DFT results

At the rVV10 level, a neutral Te vacancy defect (Vac_Te) (next to 3 Zr) in Zr3TaTe8 [R-3m, No. 166] (24-site supercell) shows an electronic DOS in a window of about ±0.4 eV centered on the Fermi energy of 0.603 states/eV per atom.